Computed values

Crystal & Symmetry & System & Theory & Remark & Defect formation energy [eV] \\
\hline
cobalt nickel silicide CoNi$_3$Si$_8$ & Pmmm & neutral vacancy on the Ni sublattice (site 2 of 2), relative to the pure elements, supercell of 24 atoms & PBE & doubtful: it includes the strain energy of another functional's geometry & 2.1 \\
hafnium tungsten carbide Hf$_4$WC$_5$ & R-3m & neutral vacancy on the Hf sublattice (site 1 of 2), relative to the pure elements, supercell of 30 atoms & r2SCAN & doubtful: it includes the strain energy of another functional's geometry & 7.5 \\
ordered Hf$_{0.75}$Zr$_{0.25}$O$_2$ & Pmm2 & neutral vacancy on the Hf sublattice (site 1 of 2), relative to the pure elements, supercell of 24 atoms & PBE & - & 16.4 \\
BaNb2V2O11 & R-3m & neutral V vacancy, 32-atom cell, from the pure elements & PBE & - & 15.2 \\
RuIr2Si6 & P-3m1 & neutral Si vacancy (next to 1 Ir, 3 Ru and 6 Si), 36-atom cell, from the pure elements & PBEsol & - & 1.4 \\
CdSnGe2Te2 & R3m & neutral Ge vacancy (next to 1 Cd and 3 Ge), 24-atom cell, from the pure elements & rev-vdW-DF2 & - & 1.1 \\
GeBi$_3$SbTe$_7$ & P3m1 & neutral Bi on the Te site (site 2 of 7), relative to the pure elements, supercell of 36 atoms & LDA & doubtful & 1.1 \\
Cu2Sb-type MnAlGe & - & neutral Mn on the Al site, relative to the pure elements, supercell of 24 atoms & PBEsol & - & 0.9 \\